amorphous InGaZnO4 generated with a cooling rate of 3 K/ps, Ga atom (neighbours O at 1.82, 1.86, 1.87 and 1.90 Å; nearest metal Zn at 2.98 Å; 4.54 Å from the defect) at an O vacancy (charge +1; the missing O was bonded to 1 Ga and 2 Zn; nearest metals Ga at 1.8 Å, Zn at 2.1 Å, Zn at 2.1 Å, Zn at 3.2 Å and Zn at 3.5 Å) by HSE06 on r²SCAN geometries (remark: not checked against measurements; a learned potential made the glass; this method's Ga and In couplings were 30 to 70% too small in two measured radicals; the isotropic part lacks core polarization; this form is never the stable one in HSE06) -> a_iso for ⁶⁹Ga 75.2 MHz, ⁶⁹Ga principal hyperfine coupling (smallest in magnitude) 72.3 MHz, intermediate-magnitude ⁶⁹Ga A-tensor principal component 72.7 MHz, ⁶⁹Ga hyperfine principal value (largest in magnitude) 80.6 MHz
amorphous ternary oxide containing gallium and zinc in a mole ratio of 1 to 1, Ga atom (neighbours O at 1.85, 1.87, 1.96 and 2.24 Å; nearest metal Ga at 2.89 Å; 1.81 Å from the defect) with the most spin in its sphere at an O vacancy (charge +1; the missing O was bonded to 2 Ga and 1 Zn; nearest metals Ga at 1.8 Å, Ga at 1.9 Å, Zn at 2.6 Å, Ga at 3.5 Å and Ga at 3.8 Å) by LAK on r²SCAN geometries (remark: not checked against measurements; a learned potential made the glass; the isotropic part lacks core polarization; this form is never the stable one in HSE06) -> a_iso for ⁶⁹Ga 1235 MHz, ⁶⁹Ga principal hyperfine coupling (smallest in magnitude) 1178 MHz, intermediate-magnitude ⁶⁹Ga A-tensor principal component 1180 MHz, ⁶⁹Ga hyperfine principal value (largest in magnitude) 1348 MHz
amorphous ternary oxide containing gallium and zinc in a mole ratio of 5 to 1, Ga atom (neighbours O at 1.84, 1.88, 1.89 and 1.98 Å; nearest metal Ga at 2.89 Å; 1.8 Å from the defect) at an O vacancy (charge +1; the missing O was bonded to 3 Ga; nearest metals Ga at 1.8 Å, Ga at 1.9 Å, Ga at 2.5 Å, Zn at 3.1 Å and Ga at 3.4 Å) by r2SCAN meta-GGA (remark: not checked against measurements; a learned potential made the glass; this method's Ga and In couplings were 30 to 70% too small in two measured radicals; the isotropic part lacks core polarization; this form is never the stable one in HSE06) -> a_iso for ⁶⁹Ga 533 MHz, ⁶⁹Ga principal hyperfine coupling (smallest in magnitude) 509 MHz, intermediate-magnitude ⁶⁹Ga A-tensor principal component 513 MHz, ⁶⁹Ga hyperfine principal value (largest in magnitude) 579 MHz
Ga2O3 with an amorphous structure, Ga atom (neighbours O at 1.86, 1.93, 1.93 and 1.99 Å; nearest metal Ga at 2.90 Å; 1.85 Å from the defect) at an O vacancy (charge +1; the missing O was bonded to 3 Ga; nearest metals Ga at 1.8 Å, Ga at 1.8 Å, Ga at 2.8 Å, Ga at 3.1 Å and Ga at 3.6 Å) by r2SCAN meta-GGA (remark: not checked against measurements; a learned potential made the glass; this method's Ga and In couplings were 30 to 70% too small in two measured radicals; the isotropic part lacks core polarization; this form is never the stable one in HSE06) -> a_iso for ⁶⁹Ga 854 MHz, ⁶⁹Ga principal hyperfine coupling (smallest in magnitude) 821 MHz, intermediate-magnitude ⁶⁹Ga A-tensor principal component 823 MHz, ⁶⁹Ga hyperfine principal value (largest in magnitude) 918 MHz
amorphous oxide with a metal composition of In:Ga:Zn = 1:2:1, Ga atom (neighbours O at 1.85, 1.86 and 1.92 Å; nearest metal Zn at 2.85 Å; 1.82 Å from the defect) with the most spin in its sphere at an O vacancy (charge +1; the missing O was bonded to 2 Ga and 1 Zn; nearest metals Zn at 1.8 Å, Ga at 1.8 Å, Ga at 2.9 Å, Ga at 3.2 Å and Ga at 3.2 Å) by r2SCAN meta-GGA (remark: not checked against measurements; a learned potential made the glass; this method's Ga and In couplings were 30 to 70% too small in two measured radicals; the isotropic part lacks core polarization; this form is never the stable one in HSE06) -> a_iso for ⁶⁹Ga 2182 MHz, ⁶⁹Ga principal hyperfine coupling (smallest in magnitude) 2105 MHz, intermediate-magnitude ⁶⁹Ga A-tensor principal component 2105 MHz, ⁶⁹Ga hyperfine principal value (largest in magnitude) 2336 MHz